DFT results

crystal & symmetry & case & method & typical nearest-neighbour Re–Re separation [Å] & typical nearest-neighbor distance from Re to Ir [Å] & typical nearest-neighbour Ir–Ir separation [Å] \\
\hline
Ir & Fm-3m & randomly placed Re atoms on Ir sites, 12.0 per 100 lattice sites & DFT (PBEsol) & 2.71 & 2.67 & 2.68 \\